Simulation summary

As measured, HgCd(SCN)4 (tetragonal, I-4) has a density of 3.254 g/cm³ (X-ray density).
Q: What does DFT (r2SCAN) give for HgCd(SCN)4 [No. 23]?
A: The density is 2.90 g/cm³ and the cohesive energy is 4.31 eV/atom.

When IrTe2 (P-3m1) is measured, the density is 10.3 g/cm³ (X-ray density).
Task: estimate the DFT (r2SCAN) result for CdI2-type IrTe2.
Answer: density 9.88 g/cm³, energy above competing phases 37 meV/atom, cohesive energy 4.20 eV/atom and states at Fermi level 0.60 per eV per atom